[r²SCAN] intermetallic Ir16ZnAl15 in Fm-3m, cubic, point defect H_i: binding energy E_b of one inserted H atom = -1.57 eV, relaxation volume Ω_rel of an interstitial hydrogen atom = 4.8 Å3, M_tot(host cell + one H atom) − M_tot(host cell) = 0.00 Bohr magnetons
[r²SCAN] OsBeSi (osmium beryllium silicide) in I4mm, tetragonal, point defect H_i: binding energy E_b of one inserted H atom = -1.51 eV, relaxation volume Ω_rel of an interstitial hydrogen atom = 3.0 Å3, M_tot(host cell + one H atom) − M_tot(host cell) = 0.00 Bohr magnetons
[r²SCAN] intermetallic SrPd9Hg2 in I4/mmm, tetragonal, point defect H_i: binding energy E_b of one inserted H atom = 0.65 eV, relaxation volume Ω_rel of an interstitial hydrogen atom = 3.3 Å3, M_tot(host cell + one H atom) − M_tot(host cell) = 0.00 Bohr magnetons
[r²SCAN] TaNbC2 (tantalum niobium carbide) in P6_3/mmc, hexagonal, point defect H_i: binding energy E_b of one inserted H atom = -0.97 eV, relaxation volume Ω_rel of an interstitial hydrogen atom = 2.2 Å3, M_tot(host cell + one H atom) − M_tot(host cell) = 0.00 Bohr magnetons
[r²SCAN] intermetallic Ca5In2Pb13 in P4/m, tetragonal, point defect H_i: binding energy E_b of one inserted H atom = -0.47 eV, relaxation volume Ω_rel of an interstitial hydrogen atom = 9.4 Å3, M_tot(host cell + one H atom) − M_tot(host cell) = 0.00 Bohr magnetons
[r²SCAN] CoNiGa2 in Fm-3m, interstitial H: binding energy E_b of one inserted H atom = -1.15 eV, relaxation volume Ω_rel of an interstitial hydrogen atom = 3.6 Å3, M_tot(host cell + one H atom) − M_tot(host cell) = 0.28 Bohr magnetons
[r²SCAN] intermetallic Fe7Sn in Im-3m, cubic, point defect H_i (remark: in a cell of 8 atoms): binding energy E_b of one inserted H atom = -0.04 eV, relaxation volume Ω_rel of an interstitial hydrogen atom = 3.7 Å3
[r²SCAN] Nb4WC5 (niobium tungsten carbide) in I4/m, tetragonal, point defect H_i: binding energy E_b of one inserted H atom = -1.60 eV, relaxation volume Ω_rel of an interstitial hydrogen atom = 7.1 Å3, M_tot(host cell + one H atom) − M_tot(host cell) = 0.00 Bohr magnetons